Simulation summary

## Zn2SnO4 (P4122) with Ti at 1.5×10²¹ cm⁻³ on 6.25% of Zn sites, neutral impurity under periodic boundary conditions, site surrounded by 6 O, site-symmetry group 2, cell held at the undoped r2SCAN lattice, without spin-orbit coupling
r2SCAN results
remark: not checked against measurements
mean energy of the second-lowest majority-spin Ti d level in the conduction band relative to the VBM: 4.01 eV
lower edge of the second-lowest majority-spin Ti d resonance in the conduction band relative to the valence band maximum: 3.84 eV
upper band edge of the 2nd-lowest Ti d level (majority spin) in the CB above the VB edge: 4.14 eV
filling of the second-lowest majority-channel Ti d resonance in the conduction band: 0.0 %
percentage of the second-lowest majority-spin Ti d level in the conduction band residing on the Ti atom: 79 %

## Zn2SnO4 (P4122) with Ti on 12.5% of the Zn sites (3.1×10²¹ cm⁻³), periodic array of neutral dopants, site beside 6 O, at the undoped r2SCAN lattice, no spin-orbit coupling
TASK on r²SCAN geometries results
remark: not checked against measurements; dopant states pin the Fermi level, so the carrier count is an estimate; the valence band edge is ill-defined
mean energy of the second-lowest majority-spin Ti d level in the conduction band relative to the VBM: 4.34 eV
lower edge of the second-lowest majority-spin Ti d resonance in the conduction band relative to the valence band maximum: 4.14 eV
upper band edge of the 2nd-lowest Ti d level (majority spin) in the CB above the VB edge: 4.41 eV
filling of the second-lowest majority-channel Ti d resonance in the conduction band: 36 %
percentage of the second-lowest majority-spin Ti d level in the conduction band residing on the Ti atom: 81 %

## ZnO (P63mc) with Ti on 6.25% of the Zn sites (2.6×10²¹ cm⁻³), periodic array of neutral dopants, at the undoped r2SCAN lattice, site symmetry m, no spin-orbit coupling
HSE06 on r²SCAN geometries results
remark: not checked against measurements; another form is close in energy, and other methods may prefer it
mean energy of the second-lowest majority-spin Ti d level in the conduction band relative to the VBM: 5.19 eV
lower edge of the second-lowest majority-spin Ti d resonance in the conduction band relative to the valence band maximum: 5.12 eV
upper band edge of the 2nd-lowest Ti d level (majority spin) in the CB above the VB edge: 5.24 eV
filling of the second-lowest majority-channel Ti d resonance in the conduction band: 0.0 %
percentage of the second-lowest majority-spin Ti d level in the conduction band residing on the Ti atom: 83 %